Task: estimate the r2SCAN result for a P atom occupying an O lattice site in pyrite-type PbO$_{2}$ (1 in 16).
Answer: unit-cell edge length a 5.515 angstrom, ⟨d⟩ from the doped site to its 3 NNs 2.224 angstrom and volume change per atom 8.343 %

Q: What does GFN1-xTB (tight binding) give for Sn$_{3}$Ge$_{2}$ (space group Imma, orthorhombic)?
A: The G$_{VRH}$ is 17.81 GPa, the E$_{VRH}$ is 48.89 GPa, the frequency of the highest optical mode at Γ in the computed cell is 220.4 cm^-1, the Poisson's ratio (Hill) is 0.372, the empirical-model Hv is 2.690 GPa and the longitudinal wave velocity of the polycrystalline aggregate is 3.935 km/s.

Task: estimate the AM05 result for the (11-20) surface of CaAuP (space group P63/mmc) (4.2 Å film).
Answer: ionization energy 3.64 eV

Q: What does LDA give for a Br atom occupying a Se lattice site (site 1 of 6) in a sheet of Mo$_{4}$WS$_{4}$Se$_{6}$ (1 in 12) (remark: doubtful)?
A: The work function Φ is 4.47 eV.

Task: estimate the CHGNet 0.3.0 (machine-learned potential) result for the (11-20) surface of hexagonal Gd2O2S (space group P-3m1) (7.6 Å film).
Answer: surface formation energy 0.80 J/m²

Task: estimate the PBEsol result for a thin (10$\bar{1}$1)-oriented layer of SnFe$_{3}$Ge (about 8 Å thick (on the ordered crystal's own axes)).
Answer: N(E) within ~0.2 eV of E$_{F}$ 0.790 states/eV per atom, spin polarization near E$_{F}$ -8.14 % and largest atomic spin magnetic moment 2.175 μB

Q: What does r2SCAN+rVV10 give for a two-dimensional (2D) nanosheet of HgPH$_{3}$ (space group P2$_{1}$/m, monoclinic) (2 layers)?
A: The cleaving energy is 0.30 J/m².

Q: What does HSE06 give for Ag2CdSiS2Se2 (space group P1)?
A: The calculated bandgap energy is 1.74 eV.

Task: estimate the vdW-DF-cx result for a neutral Zn-on-Cd antisite in Zn$_{2}$CdS$_{3}$ (space group Imm2, orthorhombic) (30-atom cell, from the pure elements) (remark: doubtful: it includes the strain energy of another functional's geometry).
Answer: E$_{form}$ -0.34 eV

Task: estimate the PBEsol result for a NiCo$_{3}$(10$\bar{1}$0) slab (space group P6$_{3}$/mmc, hexagonal) (8.5 Å film).
Answer: ⟨d$_{NN}$⟩ 2.392 angstrom, extent of the slab's atomic coordinates along the surface normal 6.929 angstrom and smallest interatomic separation 2.358 angstrom

Q: What does optB88-vdW give for Cd$_{5}$ZnO$_{6}$ (space group P31m, trigonal) (remark: doubtful: it includes the strain energy of another functional's geometry)?
A: The E$_{mix}$ (ref. ZnO and CdO, both P63mc) is 4.930 meV per atom.

Task: estimate the PBEsol result for AlIn$_{2}$Sb$_{3}$ (space group Imm2, orthorhombic).
Answer: volume 32.7 Å³/atom

Q: What does optPBE-vdW give for a neutral Ni monovacancy (site 3 of 3) in Ni$_{3}$Pt$_{3}$Fe$_{2}$ (space group Pmmm, orthorhombic) (32-atom cell, from the pure elements) (remark: doubtful: it includes the strain energy of another functional's geometry)?
A: The E$_{form}$ is 1.17 eV.

Q: What does r2SCAN give for a Mo atom occupying a Ta lattice site (site 1 of 2) in Nb$_{4}$Ta$_{3}$ (space group I4/mmm, tetragonal) (1 in 15)?
A: The N(E) within ~0.4 eV of E$_{F}$ is 1.295 states/eV per atom.

Q: What does r2SCAN give for an IrUSi$_{3}$(100) slab (space group I4mm, tetragonal) (4.1 Å film) (remark: doubtful)?
A: The work function Φ is 4.57 eV.

Q: What does PBEsol give for a Bi atom occupying a Si lattice site in PbPt$_{5}$Si (space group P4/mmm, tetragonal) (1 in 4)?
A: The ΔE$_{sub}$ is 3.76 eV.

Task: estimate the HISS result for a MnGeO$_{3}$(001) slab (space group C2/c, monoclinic) (5.2 Å film) (remark: not the ground state).
Answer: calculated bandgap energy 3.86 eV

Task: estimate the r2SCAN+rVV10 result for a two-dimensional (2D) nanosheet of GaCrSe$_{3}$ (space group Cmc2$_{1}$, orthorhombic) (1 layer).
Answer: cleaving energy 0.31 J/m²

Task: estimate the optB88-vdW result for a Mo atom occupying a vanadium lattice site in rutile VO$_{2}$ (1 in 8) (remark: doubtful: it includes the strain energy of another functional's geometry).
Answer: ΔE$_{sub}$ 1.73 eV

Task: estimate the HSE06 result for YMn2GeSi (space group I4mm) (remark: doubtful: it includes the strain energy of another functional's geometry).
Answer: formation energy from the elements -0.34 eV/atom

Q: What does PBEsol give for a neutral O vacancy (next to 1 Fe) in Ba3FeBi2O9 (space group P-3m1) (30-atom cell, from the pure elements)?
A: The E$_{form}$ is 1.19 eV.

Q: What does PBEsol give for an Ag$_{8}$Pt(001) slab (space group I4/mmm, tetragonal) (8.0 Å film)?
A: The work function Φ is 4.52 eV.

Q: What does HSE06 give for the (010) surface of HfW2RuO8 (space group Cmm2) (10.3 Å film) (remark: doubtful: it includes the strain energy of another functional's geometry)?
A: The surface formation energy is 1.01 J/m².

Q: What does r2SCAN+D3(BJ) give for a two-dimensional (2D) nanosheet of W$_{2}$S$_{3}$Te (space group C2/m, monoclinic) (2 layers)?
A: The ⟨d$_{NN}$⟩ is 2.453 angstrom, the out-of-plane distance between the outermost atoms is 10.00 angstrom and the average interlayer spacing is 6.267 angstrom.

Q: What does PBEsol give for a Ga$_{2}$AuPtLa(110) slab (space group P4/nmm, tetragonal) (8.7 Å film)?
A: The work function Φ is 3.99 eV.

Q: What does r2SCAN give for a Sn atom occupying a Ge lattice site in Ag$_{2}$BaGeSe$_{4}$ (space group I222, orthorhombic) (1 in 4)?
A: The unit-cell edge length a is 7.067 angstrom, the b lattice parameter is 7.445 angstrom, the c-axis length is 8.369 angstrom, the ⟨d⟩ from the doped site to its 4 NNs is 2.530 angstrom and the volume change per atom is 1.483 %.

Q: What does BEEF-vdW give for a Bi$_{2}$PdCa$_{6}$(10$\bar{1}$0) slab (space group P$\bar{6}$2m, hexagonal) (14.5 Å film)?
A: The N(E) within ~0.2 eV of E$_{F}$ is 0.595 states/eV per atom.

Q: What does HSE06 give for a Ge atom occupying a Ga lattice site (site 6 of 7) in AlGa$_{7}$P$_{2}$As$_{6}$ (space group R3m, rhombohedral) (1 in 21)?
A: The calculated largest spacing between adjacent energy levels near the Fermi level is 1.253 eV and the calculated HOMO-LUMO energy gap ΔE$_{HL}$ is 0.000 eV.

Task: estimate the HSE06+BSE result for VGeO$_{4}$ (space group I4$_{1}$md, tetragonal).
Answer: E$_{b}$ (lowest direct exciton) 1.733 eV and E$_{X}$ (lowest bright state) 2.403 eV

Task: estimate the PET-OMAD-S (machine-learned potential) result for a Pb$_{3}$Mg$_{2}$S$_{3}$Se$_{2}$(11$\bar{2}$0) slab (space group R3m, rhombohedral) (4.0 Å film).
Answer: surface formation energy 0.27 J/m²

Q: What does mBEEF give for a Hf atom occupying an Y lattice site in double perovskite OsYBa$_{2}$O$_{6}$ (1 in 4) (remark: not the ground state; doubtful: differences from other cells or methods may come from unequal k-meshes, smearings or other settings)?
A: The largest atomic spin magnetic moment is 2.072 μB.

Q: What does r2SCAN+SOC give for a neutral Sr vacancy in Sr3RhIn3Sn2 (space group P31m) (27-atom cell, from the pure elements) (remark: doubtful: it includes the strain energy of another functional's geometry)?
A: The E$_{form}$ is 3.11 eV.